DFT results

DFT (r2SCAN) predicts that Ba$_6$Sr$_3$Pt (Cmcm) has a total magnetic moment per atom of 0.0 μB/atom. DFT (r2SCAN) predicts that LaCeCu2Ge2 (P-3m1) has a total magnetic moment per atom of 0.2 μB/atom. r2SCAN+U+rVV10 predicts that NaCu$_2$TeCl$_8$ (P-1) has a total magnetic moment per atom of 0.1 μB/atom. DFT (r2SCAN) gives Ba$_6$CuAg$_2$ (P2$_1$/c) a total magnetic moment per atom of 0.1 μB/atom.